Calculated properties

formula	symmetry	system	functional	remark	result	experimental value
rock-salt USb	-	(001) surface, 9.1 Å thick film	LDA	-	total magnetic moment per atom 1.31 μB per atom	-
AlSiP3	Pnma	(100) surface, 5.9 Å thick film	r²SCAN	doubtful: the cells may differ in a second way, such as a distortion that only some of them made, so their differences needn't come from the stated change	γ_surf 0.57 J/m²	-
BaSrBi	P4/nmm	-	LDA	-	volume 38.8 Å³/atom	-
Sc2ZrCoCu2Al3	Amm2	(010) surface, 17.0 Å thick film	HISS	-	work function φ 3.35 eV	-
ZnSnSb2	I-42d	Pb dopant on a Zn site (Pb_Zn), substituted fraction x = 1/10	r²SCAN	-	lattice constant a 6.368 Å; lattice constant c 12.80 Å; average bond length at the dopant site (4 nearest neighbors) 2.988 Å; relative variation of the volume per atom 2.939 %	-
Ba2UCuO6	I4/m	S dopant on an O site (S_O) (4-fold site), substituted fraction x = 1/18	PBEsol+U	-	maximum local spin moment 0.605 μ_B	-
Hg2ZnSTe2	I-4m2	(100) surface, 4.3 Å thick film	GGA-PBEsol	-	electron affinity 4.09 eV	-
BaNiO3	P63mc	(11-20) surface, 5.6 Å film	HSE12	-	calculated E_gap 3.44 eV	-
Ga4Se3S	C2/m	-	PBEsol+D3(BJ)	-	harmonic average of the effective mass of holes over crystal directions 0.297 m₀	-
MgNbZn2	P4/mmm	(110) surface, 4.1 Å thick film	LDA	-	work function φ 3.82 eV	-
powellite (CaMoO4)	-	-	PET-OMat-S (machine-learned potential)	-	bulk modulus 73 GPa	bulk modulus = 81.5 GPa (scheelite, 298 K, isothermal, K' fixed at 4, high-pressure X-ray diffraction)
YGe3	Cmcm	(100) surface, 10.0 Å thick film	LDA	-	density of states N(E) averaged over approximately E_F ± 0.2 eV 0.624 states/eV per atom	-
TiAu2Ga	P4/mmm	-	GGA-PBEsol	-	lattice constant a 3.046 Å; lattice constant c 7.127 Å	-
Sc2C	R-3m	(10-11) surface, 14.1 Å film	BEEF-vdW	-	work function φ 3.08 eV	-
Zr2O	P-3m1	C dopant on an O site (C_O), substituted fraction x = 1/9	rMS-RPBEl	-	density of states N(E) averaged over approximately E_F ± 0.4 eV 0.455 states/eV per atom	-
Ag2SiTe3	Cc	(010) surface, 19.9 Å thick film	GGA-PBEsol	-	electron affinity 4.68 eV	-
rock-salt ZrN	-	(001) surface, 15.9 Å thick film	LDA	-	work function φ 2.48 eV	ZrN (Fm-3m): work function = 3.9 eV
CaPb2Br6	C2/m	two-dimensional (2D) nanosheet, 1-layer-thick film	r2SCAN+rVV10	-	mean nearest-neighbour distance 2.958 Å; vertical height h between the lowest and highest atoms 3.415 Å; lattice constant a 4.315 Å; cell parameter along the b axis 22.64 Å	-
Co4Ni8Cu	C2/m	(100) surface, 11.6 Å thick film	GGA-PBEsol	-	total magnetic moment per atom 0.93 μB per atom	-
CaPd2Sn	Pmmn	(001) surface, 10.6 Å thick film	PET-MAD-S 1.6 (machine-learned potential)	-	γ_surf 0.63 J/m²	-
ZnAlAsS	Cm	-	HSE	-	calculated E_gap 2.23 eV	-
LaRhAgGa2	P4/nmm	-	PET-OMAD-S (machine-learned potential)	-	volume 19.4 Å³/atom	-
LaNi2SnP	-	(100) film, about 11 Å thick (on the ordered crystal's own axes)	HSE	-	density of states N(E) averaged over approximately E_F ± 0.2 eV 0.433 states/eV per atom	-
ordered W0.75Mo0.25Si2	Cmmm	Ge dopant on a Si site (Ge_Si) (next to 1 Mo, 5 Si and 4 W), Ge doping level: 12.5%	LDA	-	density of states N(E) averaged over approximately E_F ± 0.4 eV 0.149 states/eV per atom	-
SrLaZn2Si2	P-3m1	(11-20) surface, 10.5 Å thick film	GGA-PBEsol	-	density of states N(E) averaged over approximately E_F ± 0.2 eV 0.547 states/eV per atom	-
ordered ZrHf2Se0.5S0.5	Amm2	-	r²SCAN	-	calculated E_gap 0.00 eV	-
Mg7YZn5	Cm	neutral Mg vacancy (next to 6 Mg, 2 Y and 4 Zn), 26-atom cell	rev-vdW-DF2	-	density of states N(E) averaged over approximately E_F ± 0.4 eV 0.386 states/eV per atom	-
Ge7S2Te5	Cm	-	r²SCAN	-	lattice constant a 7.764 Å; cell parameter along the b axis 4.082 Å; lattice constant c 23.48 Å	-
Ba2AuO2I	R-3m	(11-20) surface, 10.8 Å thick film	r²SCAN	-	γ_surf 0.45 J/m²	-
Ca2Ni2Zn	Immm	(100) surface, 4.1 Å thick film	rev-vdW-DF2	-	calculated E_gap 0.00 eV	-
sulphotsumoite (Bi3Te2S)	-	vanadium dopant on a Bi site (next to 3 S), substituted fraction x = 1/18	BEEF-vdW	doubtful: it includes the strain energy of another functional's geometry	ΔE_sub 0.05 eV	-
AgCd2GaS4	I-42m	Hg dopant on a Cd site (Hg_Cd), substituted fraction x = 1/8	r²SCAN	-	calculated largest energy gap near the Fermi level 1.307 eV; calculated gap between the highest occupied and lowest unoccupied levels 1.307 eV	undoped AgCd2GaS4 (orthorhombic, Pmn21): optical gap = 2.15 eV (300 K)